Calculated properties

* BeZnO2 in P3m1, neutral O-site vacancy (VO) (next to 3 Be and 1 Zn), relative to the pure elements, supercell of 36 atoms: MACE-MPA-0 (machine-learned potential) formation enthalpy 5.66 eV
* hexagonal diamond Si in P63/mmc: DFT-LDA theoretical minimum direct band gap 0.938 eV; vs experiment: Si (Fd-3m): smallest direct gap = 3.4 eV (300 K)
* SnGeSTe in Cm, (010) surface, 8.4 Å film: rSCAN (remark: doubtful: it includes the strain energy of another functional's geometry) surface energy 0.23 J/m²
* Ge2ScSbTe5 in Cm, (010) surface, film thickness 11.9 Å: HSE06 hybrid DFT CBM depth below vacuum 3.77 eV
* W2Mo2S7Se in Cm, vanadium at the W position (site 2 of 2), site fraction 1/4: PBE+D3(BJ) theoretical largest gap near EF 0.582 eV, theoretical HOMO-LUMO gap 0.000 eV
* Al3Ga3As4Sb2 in Cm, (010) surface, 12.5 Å film: DFT (PBE) surface energy 0.64 J/m²
* ZnCdAl4Se8 in C2: DFT (PBEsol) (remark: doubtful) reciprocal of the direction-averaged inverse hole effective mass 0.405 mₑ
* D022 VNi3 in I4/mmm, (100) surface, film thickness 7.0 Å: DFT (PBEsol) work function 4.84 eV
* TiBiAlRuO6 in R3: MACE-MPA-0 (machine-learned potential) incompressibility 165 GPa
* Hf2SiGeO8 in Immm: RPBE electron effective mass m* 0.40 mₑ
* PtNiSi2 in Pmn2_1, (100) surface, film thickness 5.3 Å: PET-OMat-S (machine-learned potential) surface energy 1.47 J/m²
* W2MoS3Se3 in Cm, 2D sheet, 1 monolayer: PBE+D3(BJ) ΔHf -0.67 eV per atom